Computed values

LAK on r2SCAN geometries run on amorphous InGaZnO4, O atom (bonded to 1 In, 1 Ga and 2 Zn; 3.32 Å from the defect) at an O vacancy (charge 0; the missing O was bonded to 1 In and 3 Zn; nearest metals Zn at 1.6 Å, In at 1.7 Å, Zn at 1.8 Å, Zn at 2.8 Å and Zn at 3.3 Å) (remark: such values missed their lab check; a learned potential made the glass; includes a lasting rearrangement of the glass) finished: ¹⁷O QCC (C_Q) = -2.13 MHz
LAK on r2SCAN geometries run on a-InGaZnO (In:Ga:Zn = 1:1:2), O atom (bonded to 2 In, 1 Ga and 1 Zn at 1.86 to 2.23 Å), quenched, defect-free, sample ID 2 (remark: such values missed their lab check; a learned potential made the glass) finished: ¹⁷O QCC (C_Q) = 2.69 MHz
DFT (r2SCAN) run on amorphous gallium zinc oxide with an atomic Ga:Zn ratio of 5:1, O atom (bonded to 1 Ga and 2 Zn; 3.15 Å from the defect) at an O vacancy holding two H (charge 0; as two H on metals; the missing O was bonded to 3 Ga; nearest metals Ga at 1.6 Å, Ga at 2.0 Å, Ga at 2.1 Å, Ga at 3.5 Å and Ga at 3.5 Å) (remark: such values missed their lab check; a learned potential made the glass) finished: ¹⁷O QCC (C_Q) = 5.15 MHz, asymmetry parameter η of the electric field gradient tensor = 0.67
LAK on r2SCAN geometries run on amorphous indium gallium oxide with an atomic In:Ga ratio of 1:5, O atom (bonded to 1 In and 2 Ga; 2.97 Å from the defect) at an O vacancy (charge +2; the missing O was bonded to 3 Ga; nearest metals Ga at 2.0 Å, Ga at 2.1 Å, Ga at 2.5 Å, In at 3.0 Å and Ga at 3.3 Å) (remark: such values missed their lab check; a learned potential made the glass; the sign means little, as η is near 1) finished: ¹⁷O QCC (C_Q) = 4.89 MHz
DFT (r2SCAN) run on amorphous In-Ga-Zn oxide (In:Ga:Zn = 1:1:4), O atom (bonded to 1 In and 3 Zn; 3.47 Å from the defect) at an O vacancy holding one H (charge -1; as H on metal; the missing O was bonded to 1 In and 3 Zn; nearest metals Ga at 1.5 Å, In at 1.8 Å, Zn at 2.5 Å, Zn at 2.6 Å and Zn at 3.3 Å) (remark: such values missed their lab check; a learned potential made the glass; metals trap two of the electrons, and in HSE06 such forms are almost never as stable as charge +1) finished: ¹⁷O QCC (C_Q) = -1.80 MHz, asymmetry parameter η of the electric field gradient tensor = 0.41
LAK on r2SCAN geometries run on amorphous Ga2O3, O atom (bonded to 3 Ga at 1.85 to 2.00 Å) (the higher in coupling of 2 such), quenched, defect-free, sample ID 3 (remark: such values missed their lab check; a learned potential made the glass) finished: ¹⁷O QCC (C_Q) = 5.68 MHz
HSE06 on r2SCAN geometries run on a-InGaZnO (In:Ga:Zn = 5:1:6), O atom (bonded to 2 In and 1 Ga; 3.87 Å from the defect) at interstitial H (charge +1; as a hydroxyl; nearest metals Zn at 2.4 Å, Zn at 2.5 Å, In at 2.5 Å, Zn at 2.5 Å and Ga at 2.6 Å) (remark: such values missed their lab check; a learned potential made the glass) finished: ¹⁷O QCC (C_Q) = 4.81 MHz
DFT (r2SCAN) run on a-InGaZnO (In:Ga:Zn = 4:1:1), O atom (bonded to 2 Ga and 1 Zn; to 1 In, 2 Ga and 1 Zn without the defect; 3.73 Å from the defect) at an O vacancy (charge 0; the missing O was bonded to 2 In and 1 Ga; nearest metals In at 1.6 Å, In at 1.8 Å, Ga at 2.8 Å, In at 3.2 Å and In at 3.9 Å) (remark: such values missed their lab check; a learned potential made the glass; includes a lasting rearrangement of the glass) finished: ¹⁷O QCC (C_Q) = 4.68 MHz, asymmetry parameter η of the electric field gradient tensor = 0.45